## InZn3 (Pmm2), on the lattice of CdZn3
PBE results
density of states within about 0.2 eV of the Fermi level: 0.360 states/eV per atom
mean Fermi velocity: 11.48 10⁵ m/s

## ScNi₅ (No. 191)
PBE results
density of states within about 0.2 eV of the Fermi level: 0.983 states/eV per atom
spin polarisation near the Fermi level: -29.75 %
largest spin moment on one atom: 0.398 μB

## LaGe₂TaO₆ (No. 123)
LDA results
density of states within about 0.2 eV of the Fermi level: 0.305 states/eV per atom

## Cu2NiSn (Pmmn)
TPSS results
density of states within about 0.2 eV of the Fermi level: 0.396 states/eV per atom

## HfIr2NiSi4 (Pm), +1.6% biaxial strain in the (010) plane
MS2 results
density of states within about 0.2 eV of the Fermi level: 0.516 states/eV per atom

## NbSSe (No. 160)
PBE results
density of states within about 0.2 eV of the Fermi level: 0.887 states/eV per atom
mean Fermi velocity: 2.310 10⁵ m/s

## Ir₂Pd (No. 139), uniaxial strain ∥ [001]: -2%
PBE results
density of states within about 0.2 eV of the Fermi level: 1.288 states/eV per atom
energy relative to the unstrained cell: 4.375 meV/atom
uniaxial stress, positive in tension: -5.102 GPa

## TaAs (F-43m)
PW91 results
density of states within about 0.2 eV of the Fermi level: 1.133 states/eV per atom

## Ni₆BSi₂ (No. 189), -0.5% (0001) biaxial strain
PBE results
density of states within about 0.2 eV of the Fermi level: 0.448 states/eV per atom
energy relative to the unstrained cell: 0.228 meV/atom
mean in-plane stress, positive in tension: -0.796 GPa

## InMnO₃ (No. 194), spin-paired calculation
r²SCAN results
density of states within about 0.2 eV of the Fermi level: 0.628 states/eV per atom

## SRO (SrRuO₃) (No. 63)
r²SCAN results
density of states within about 0.2 eV of the Fermi level: 0.487 states/eV per atom

## SrPbRu2O6 (I-42m), +1% biaxial strain in the (110) plane, other dimensions held
optB88-vdW results
density of states within about 0.2 eV of the Fermi level: 0.571 states/eV per atom
spin polarisation near the Fermi level: -23.70 %
largest spin moment on one atom: 0.987 μB

## TiNbN₂ (No. 25)
LDA results
density of states within about 0.2 eV of the Fermi level: 0.616 states/eV per atom
mean Fermi velocity: 2.798 10⁵ m/s

## Ge₇C (No. 215), (001)-plane biaxial strain: +3%, cell clamped out of plane
GFN1-xTB (tight binding) results
density of states within about 0.2 eV of the Fermi level: 0.103 states/eV per atom
energy relative to the unstrained cell: 21.24 meV/atom
mean in-plane stress, positive in tension: 4.964 GPa

## CuZr (Pm-3m), -1% uniaxial strain along [110]
LDA results
density of states within about 0.2 eV of the Fermi level: 1.271 states/eV per atom
mean Fermi velocity: 3.248 10⁵ m/s
energy relative to the unstrained cell: 0.245 meV/atom
uniaxial stress, positive in tension: -0.701 GPa

## NbFeCoSi (No. 216), uniaxial strain ∥ [110]: -1.5%
PBE results
density of states within about 0.2 eV of the Fermi level: 0.295 states/eV per atom
mean Fermi velocity: 2.701 10⁵ m/s
spin polarisation near the Fermi level: 89.45 %
largest spin moment on one atom: 1.052 μB

## L10 NiCu (No. 123), -1.6% (001) biaxial strain
r²SCAN results
remark: doubtful
density of states within about 0.2 eV of the Fermi level: 0.986 states/eV per atom

## CoAl₇ (No. 47), +1.5% (001) biaxial strain
PBEsol results
density of states within about 0.2 eV of the Fermi level: 0.365 states/eV per atom
energy relative to the unstrained cell: 4.038 meV/atom
mean in-plane stress, positive in tension: 2.818 GPa

## ordered Sn₀.₂₅Ge₀.₇₅ (No. 156), +0.8% (0001) biaxial strain
PBEsol results
density of states within about 0.2 eV of the Fermi level: 0.086 states/eV per atom
energy relative to the unstrained cell: 1.288 meV/atom
mean in-plane stress, positive in tension: 1.088 GPa

## RhPt₂Pd₂Au₃ (No. 10), -1% (001) biaxial strain
LDA results
density of states within about 0.2 eV of the Fermi level: 1.310 states/eV per atom

## TiCo (No. 221)
revTPSS results
density of states within about 0.2 eV of the Fermi level: 0.732 states/eV per atom
mean Fermi velocity: 3.979 10⁵ m/s
largest spin moment on one atom: 0.987 μB

## TiCu (No. 166)
PBE results
density of states within about 0.2 eV of the Fermi level: 1.241 states/eV per atom
mean Fermi velocity: 3.232 10⁵ m/s

## VSnSe₄, isolated sheet
WC results
density of states within about 0.2 eV of the Fermi level: 0.464 states/eV per atom

## cubic Laves phase YIr₂, -1% (001) biaxial strain
PBE results
density of states within about 0.2 eV of the Fermi level: 0.601 states/eV per atom